Q: What does HSE06 hybrid DFT give for a V_Na (q = 0) center (site 2 of 2) in Na2GeHfSe4 (#10) (32-atom cell, from the pure elements) (remark: doubtful: it includes the strain energy of another functional's geometry)?
A: The defect formation enthalpy ΔHf is 2.14 eV.

Task: estimate the DFT (PBEsol) result for a V_Y (q = 0) center in Y3Mn3S8 (#166) (28-atom cell, from the pure elements) (remark: not the ground state).
Answer: defect formation enthalpy ΔHf 7.26 eV

Q: What does r2SCAN+rVV10 give for a V_O (q = 0) center in Y3InO (#194) (30-atom cell, from the pure elements) (remark: doubtful: it includes the strain energy of another functional's geometry)?
A: The defect formation enthalpy ΔHf is 6.59 eV.

Q: What does r2SCAN meta-GGA give for a N_i (q = 0) center in CaGa2SiN4 (#121) (32-atom cell, from the pure elements)?
A: The defect formation enthalpy ΔHf is 3.68 eV.

Task: estimate the MACE-MPA-0 (machine-learned potential) result for a Ga_Sc (q = 0) center (site 2 of 4) in ordered Sc0.875Ga0.125N (#12) (32-atom cell, from the pure elements).
Answer: defect formation enthalpy ΔHf 4.04 eV

Task: estimate the rVV10 result for an Au_Rh (q = 0) center in Y3Rh2AuIn3 (#157) (27-atom cell, from the pure elements) (remark: doubtful: it includes the strain energy of another functional's geometry).
Answer: defect formation enthalpy ΔHf -0.09 eV

Task: estimate the r2SCAN+D4 result for an As_In (q = 0) center (site 2 of 2) in In2Al5As7 (#8) (42-atom cell, from the pure elements).
Answer: defect formation enthalpy ΔHf 2.05 eV

Task: estimate the rev-vdW-DF2 result for a V_Te (q = 0) center (next to 3 Ta) in HfTaS2Te2 (#156) (24-atom cell, from the pure elements) (remark: doubtful: it includes the strain energy of another functional's geometry).
Answer: defect formation enthalpy ΔHf 1.96 eV

Task: estimate the r2SCAN+D3(BJ) result for a neutral O vacancy (site 5 of 8) in Ti3SiO8 (Cm) (36-atom cell, from the pure elements) (remark: doubtful: it includes the strain energy of another functional's geometry).
Answer: defect formation enthalpy ΔHf 5.60 eV

Q: What does SevenNet-0 (machine-learned potential) give for a Zn_Au (q = 0) center in Ni2AuZn (#123) (32-atom cell, from the pure elements)?
A: The defect formation enthalpy ΔHf is -0.62 eV.

Task: estimate the r2SCAN meta-GGA result for a V_Ge (q = 0) center in Y2Co3Ge (#194) (36-atom cell, from the pure elements) (remark: doubtful: the cells may be in different spin or electronic states, so their differences needn't come from the stated change).
Answer: defect formation enthalpy ΔHf 0.99 eV

Q: What does r2SCAN meta-GGA give for an Al_i (q = 0) center in ordered Sc0.2Al0.8N (#119) (50-atom cell, from the pure elements)?
A: The defect formation enthalpy ΔHf is 5.49 eV.